1. gas-phase ligand exchange Mo((CH3)3CN)2(N(CH3)2)2 + Si2H6 → MoH((CH3)3CN)2(N(CH3)2) + CH3N(CH3)SiH2SiH3: ωB97X-D3(BJ) Mo-N distance (reacting bond in the first reactant) 1.96 Å, Mo-N Mayer bond order (reacting bond in the first reactant) 0.81, Hirshfeld charge on the Mo in the first reactant 0.76 e, Si-H distance (reacting bond in the second reactant) 1.49 Å, Si-H Mayer bond order (reacting bond in the second reactant) 0.95, Hirshfeld charge on the Si at the reaction site in the second reactant 0.2 e
2. gaseous Mo(NtBu)2H⁺, singlet, cation of: bis(tert-butylimido)hydridomolybdenum: ωB97X-D3(BJ) Mo-N distance (center to ligand) 1.691 Å, Mo-H distance (center to ligand) 1.667 Å, H-Mo-N angle 92 degrees, N-Mo-N angle 109 degrees
3. gaseous Mo(NtBu)H2⁻, quartet, anion of: (tert-butylimido)dihydridomolybdenum: ωB97X-D3(BJ) Mo-N distance 1.776 Å, Mo-H distance (center to ligand) 1.808 Å, H-Mo-H angle 110 degrees, H-Mo-N angle 118 degrees
4. gaseous Mo(N2)⁻, sextet, anion of: (dinitrogen)molybdenum: ωB97X-D3(BJ) Mo-N distance (center to ligand) 4.873 Å